First-principles data

CdNa2SiO4 (Pmn21); DD-r2SCANH with spin-orbit coupling; bandgap difference (lowest direct − fundamental, DD-r2SCANH): 0.00 eV
Mg3Ho5P5S2 (P3m1); DFT-r2SCAN; volume: 22 Å^3/atom
tetragonal Rb2TeBr6 (I4/m); r2SCAN+rVV10; pressure derivative of the average refractive index (dn/dP): 71.68 10⁻³ per GPa; highest photoelastic stress coefficient: 54.2 per TPa; maximum M2 (longitudinal acoustic mode): 166.76 10⁻¹⁵ s³/kg; highest value of the Brillouin figure n⁷p²/(ρv): 1201.6 10⁻⁹ m² s/kg
LuSbSe (P4/nmm); rev-vdW-DF2; formation energy per atom: -1.2 eV per atom